cubic RhNi3 (111) in Pm-3m, #221, 6.2 Å thick film; rVV10; surface energy: 2.06 J/m²
orthorhombic KNaPdS2 (010) in Cmc2_1, #36, 5.5 Å thick film; GGA-PBEsol; surface energy: 0.40 J/m²